First-principles data

crystal & symmetry & case & functional & remark & result & observed \\
\hline
Rb$_2$KCu$_3$Sb$_2$ & R$\bar{3}$m & - & vdW-DF3-opt2 & - & formation energy -0.20 eV per atom & - \\
LiAlPb2O6 & R3 & - & MACE-MPA-0 (machine-learned potential) & - & elastic constant C44 53.68 GPa; Poisson's ratio (Hill average) 0.212; longitudinal speed of sound in a polycrystal 4.621 km/s; transverse speed of sound in a polycrystal 2.793 km/s; elastic Debye temperature 400.6 K & - \\
Au$_{3}$Cu$_{7}$ & C2/m, no. 12 & under uniaxial strain of +1.2% in the [100] direction & HSE06 & - & density of states within about 0.2 eV of the Fermi level 0.221 states/eV per atom & - \\
CuNi$_{3}$Pt$_{4}$ & P4/mmm, no. 123 & - & optB88-vdW & doubtful: it includes the strain energy of another functional's geometry & formation energy -0.09 eV per atom & - \\
Ni$_{6}$SiV & P4/mmm, no. 123 & under uniaxial strain of -1.6% in the [100] direction & r²SCAN & - & density of states within about 0.2 eV of the Fermi level 0.710 states/eV per atom; energy relative to the unstrained cell 1.676 meV/atom; uniaxial stress, positive in tension -3.066 GPa & - \\
HfPt$_{2}$Y & P4/mmm, no. 123 & - & r²SCAN & - & elastic Debye temperature 209.1 K & - \\
YZrCo2 & P4/mmm & - & r²SCAN & - & longitudinal speed of sound in a polycrystal 5.189 km/s; transverse speed of sound in a polycrystal 2.994 km/s; elastic Debye temperature 378.6 K & - \\
anti-B-sesquioxide-type Mg$_{3}$N$_{2}$ & - & - & HSE06 & - & calculated smallest direct gap 2.704 eV; hole mass (harmonic mean over directions) 0.590 m_e & Mg3N2 (anti-bixbyite, Ia-3): band gap = 2.8 eV \\